Relaxed structures from a DFT study of a free-standing 1.02 nm diameter [0001] nanowire of Ta2N (P-3m1); 30 atoms per repeat

They can include metastable forms, forms that only their symmetry keeps from distorting, and reference structures, such as a clean host or a free molecule. Many lattices were held, and may come from another functional.

A wire (10 N and 20 Ta atoms), relaxed in PBEsol:
30
Lattice="4.8955 0 0 0 20.9 0 0 -10.45 18.0999" pbc="T F F"
Ta 3.787 5.225 4.975
N 0.045 3.687 5.486
N 0.045 6.762 5.486
Ta 1.272 5.225 6.39
Ta 1.204 2.341 6.494
Ta 1.204 8.109 6.494
Ta 3.531 0.861 7.34
Ta 3.643 3.676 7.28
Ta 3.643 6.775 7.28
Ta 3.531 9.589 7.34
N 0.021 2.199 8.202
N 0.005 5.225 8.199
N 0.021 8.252 8.202
Ta 1.276 0.761 8.978
Ta 1.276 9.689 8.979
Ta 1.238 3.729 9.109
Ta 1.238 6.721 9.109
Ta 3.608 2.039 9.946
Ta 3.652 5.225 9.941
Ta 3.608 8.411 9.946
N 0.242 0.782 10.679
N 0.242 9.668 10.68
N 4.869 3.689 10.84
N 4.869 6.76 10.84
Ta 1.244 2.205 11.579
Ta 1.244 8.245 11.579
Ta 1.281 5.225 11.896
Ta 3.594 3.739 12.476
Ta 3.594 6.711 12.476
N 4.614 5.225 13.277

A wire (10 N and 20 Ta atoms), relaxed in r2SCAN:
30
Lattice="4.8955 0 0 0 20.9 0 0 -10.45 18.0999" pbc="T F F"
Ta 3.79 5.226 4.959
N 0.051 3.677 5.481
N 0.051 6.774 5.481
Ta 1.284 5.225 6.352
Ta 1.198 2.31 6.474
Ta 1.198 8.14 6.474
Ta 3.542 0.833 7.315
Ta 3.631 3.663 7.267
Ta 3.631 6.788 7.267
Ta 3.542 9.617 7.315
N 0.025 2.19 8.206
N 0.003 5.225 8.21
N 0.025 8.26 8.206
Ta 1.265 0.728 8.977
Ta 1.265 9.721 8.977
Ta 1.255 3.726 9.109
Ta 1.255 6.724 9.109
Ta 3.637 5.225 9.944
Ta 3.587 2.001 9.96
Ta 3.587 8.449 9.96
N 0.236 0.765 10.685
N 0.236 9.685 10.685
N 4.865 3.673 10.842
N 4.865 6.777 10.843
Ta 1.255 2.18 11.586
Ta 1.254 8.269 11.586
Ta 1.302 5.225 11.938
Ta 3.592 3.737 12.498
Ta 3.592 6.712 12.499
N 4.625 5.224 13.293

A wire (10 N and 20 Ta atoms, net moment 2.5 μB), relaxed in r2SCAN:
30
Lattice="4.8955 0 0 0 20.9 0 0 -10.45 18.0999" pbc="T F F"
Ta 3.778 5.226 4.949
N 0.049 3.689 5.49
N 0.049 6.763 5.49
Ta 1.296 5.226 6.346
Ta 1.194 2.305 6.463
Ta 1.195 8.146 6.464
Ta 3.514 0.832 7.326
Ta 3.628 3.669 7.268
Ta 3.628 6.781 7.269
Ta 3.514 9.619 7.326
N 0.024 2.184 8.196
N 0.007 5.225 8.203
N 0.024 8.266 8.196
Ta 1.266 0.716 8.978
Ta 1.267 9.734 8.979
Ta 1.256 3.724 9.102
Ta 1.256 6.726 9.103
Ta 3.632 5.225 9.942
Ta 3.602 2.008 9.965
Ta 3.602 8.441 9.965
N 0.234 0.764 10.694
N 0.234 9.686 10.694
N 4.871 3.665 10.847
N 4.871 6.784 10.848
Ta 1.285 2.161 11.585
Ta 1.284 8.289 11.586
Ta 1.29 5.224 11.927
Ta 3.579 3.745 12.502
Ta 3.579 6.704 12.503
N 4.633 5.223 13.294
